Computed values

crystal & space group & theory & remark & lowest optical-branch frequency at the BZ center (negative for an imaginary mode) [cm-1] \\
\hline
Y$_{2}$CrNiGe$_{4}$ & Amm2 & DFT-r2SCAN & not the ground state & 27.79 \\
SrY$_{4}$Se$_{5}$ & R$\bar{3}$m & PET-OMAD-S (machine-learned potential) & - & 59.65 \\
NiAuCo$_{3}$In & P$\bar{6}$m2 & PET-OMat-S (machine-learned potential) & - & -46.74 \\
PdNi$_{2}$AuIn$_{6}$ & Pm & SevenNet-0 (machine-learned potential) & - & 34.88 \\
Pd$_{3}$Au$_{2}$AgIn$_{2}$ & R3m & SevenNet-0 (machine-learned potential) & - & 31.23 \\
MnRuNi2Al4 & P4/mmm & DFT-PBEsol & - & 109.2 \\
TaCoNi2 & P4/mmm & DFT-PBEsol & - & 156.5 \\
LiSc$_{2}$RuO$_{6}$ & C2/m & SevenNet-l3i5 (machine-learned potential) & - & 60.19 \\
FeCo$_{3}$Au$_{3}$ & R3m & MACE-MPA-0 (machine-learned potential) & - & 37.77 \\
Sc$_{4}$GaSeS$_{2}$ & P2/m & SevenNet-l3i5 (machine-learned potential) & - & 85.32 \\
Ga$_{8}$N$_{7}$Sb & I$\bar{4}$2m & PET-OMat-S (machine-learned potential) & - & 85.78 \\
AlSiTaO$_{6}$ & P4$_{2}$nm & MACE-MPA-0 (machine-learned potential) & - & 87.57 \\